[r²SCAN+D3(BJ)] trigonal Zr2Se3Te [P3m1]: frequency of the lowest Γ-point optical mode (negative values denote imaginary frequencies) = 24.12 cm^-1
[TM] Mg2NiZn3 [R-3m]: theoretical band-gap energy = 0.00 eV
[hybrid DFT (HSE06)] δ-tungsten mononitride: N(E) within ~0.2 eV of E_F = 0.416 states/eV per atom, average v_F = 8.677 10⁵ m/s
[PET-OMAD-S (machine-learned potential)] Zn3In2O6 [R3m], +3% biaxial strain in the (0001) plane: total energy per atom referenced to zero strain = 17.87 meV/atom, mean in-plane normal stress in the tension-positive convention = 7.055 GPa